At the HSE06 level, the Cu_In defect in bixbyite In2O3 (charge 0, spin 1, on the In site with 6 O at a mean 2.18 Å, about S6 symmetry, nucleus: In with 6 O at 2.18 to 2.19 Å, 5.07 Å from the atom with the most spin, mean of 6 alike) (remark: the isotropic part lacks core polarization) shows an isotropic ¹¹⁵In hyperfine coupling a of -3.08 MHz and an axial ¹¹⁵In hyperfine coupling b (A∥ = a + 2b) of 0.10 MHz.